First-principles data

crystal	method	remark	Cu_Rh–V_Rh pair migration barrier along [-111] [eV]	Cu_Rh–V_Rh pair migration barrier along [1-45] [eV]	migration activation energy E_m of interstitial(cy) Cu parallel to [-111] [eV]
Cu diffusion along the Σ7 (321)[-111] symmetric tilt grain boundary in fcc Rh	DFT (PBEsol)	the same calculation in r2SCAN missed its lab check	0.99	0.99	1.80